First-principles data

formula	system	method	remark	result
amorphous InGaZnO4	reaction Ga-O + NH3 → Ga-NH2 + H-O of one molecule with one Ga-O bond, at one 1.84 Å bond picked as typical, with the attacked Ga bonded to 4 O, and the leaving O to 2 Ga and 1 Zn at angles of 118° and 122° to the bond	r²SCAN+rVV10	a learned potential made the glass; other bonds change too; rough, as the saddle's unstable mode wasn't resolved; the attacked bond doesn't fully break	zero-point vibrational energy (ZPVE) correction to the saddle-point energy relative to the free molecule and the gas-free glass 0.05 eV
amorphous CaMgSi2O6	reaction Si-O + HF → Si-F + H-O of one molecule with one Si-O bond, at one 1.6 Å bond picked for a low transition state, with the attacked Si bonded to 4 O, and the leaving O to 1 Si and 2 Ca at angles of 94° and 134° to the bond	r²SCAN+rVV10	a learned potential made the glass; other bonds change too; rough, as the saddle's unstable mode wasn't resolved; the attacked bond doesn't fully break	zero-point vibrational energy (ZPVE) correction to the saddle-point energy relative to the free molecule and the gas-free glass 0.09 eV
hydroxylated anatase TiO2(001), with 4.7 terminal OH per nm²	reaction (O)2Ti(NMe2)2* + H2O → (O)2Ti(NMe2)(OH)* + HNMe2 (co-reactant's ligand exchange; following O-H* + Ti(NMe2)4 → O-Ti(NMe2)3* + HNMe2 and then O-H* + O-Ti(NMe2)3* → (O)2Ti(NMe2)2* + HNMe2; the grafted Ti is bonded to two O of the surface), 1.28 nm² cell	r²SCAN+rVV10	the starting fragment isn't quite the equation's	ZPE(TS) − ZPE(separated reactants) 0.07 eV; ZPE correction to the reaction energy, separated reactants → separated products 0.04 eV
amorphous SiO_x (x = 1.5) in a supercell of composition Si44O66	reaction Si-O + HCl → Si-Cl + H-O of one molecule with one Si-O bond, for a single 1.66 Å bond selected for its low transition-state energy, attacked Si coordinated by 2 O and 2 Si, leaving O by 2 Si, Si–O–Si angle 145°	r²SCAN+rVV10	the glass is a bond-switching model; rough, as the saddle's unstable mode wasn't resolved	zero-point vibrational energy (ZPVE) correction to the saddle-point energy relative to the free molecule and the gas-free glass 0.11 eV
Si(100)-(2×1):H, one H per surface dimer atom	reaction Si-H* + Mn(EtCp)2 → Si-Mn(EtCp)* + EtCpH (ligand exchange on a hydrogen-ended surface), 1.18 nm² simulation cell	r²SCAN+rVV10	its electronic state is in doubt; the gas's spin state is unsure; the saddle covers only a later part of the step	ZPE(TS) − ZPE(separated reactants) 0.04 eV
amorphous Al3O3N	reaction Al-N + H2 → Al-H + H-N of one molecule with one Al-N bond, at one 1.85 Å bond picked as typical, with the attacked Al bonded to 2 O and 2 N, and the leaving N to 4 Al at angles of 85°, 107° and 125° to the bond	r²SCAN+rVV10	a learned potential made the glass; other bonds change too; the attacked bond doesn't fully break	zero-point vibrational energy (ZPVE) correction to the saddle-point energy relative to the free molecule and the gas-free glass 0.14 eV; ZPE correction to the reaction energy (from the gas-phase molecule and pristine glass) 0.26 eV
BSG (Si30B8O72, B:Si = 4:15)	reaction Si-O + NH3 → Si-NH2 + H-O of one molecule with one Si-O bond, scissile bond 1.62 Å, one site picked for a low-lying TS, Si reaction center bound to 4 O, departing O bound to 1 B and 1 Si at 126° from the scissile bond	r²SCAN+rVV10	the glass is a bond-switching model; the highest of 2 saddles; rough, as the saddle's unstable mode wasn't resolved; a higher saddle may lie on the way	zero-point vibrational energy (ZPVE) correction to the saddle-point energy relative to the free molecule and the gas-free glass 0.06 eV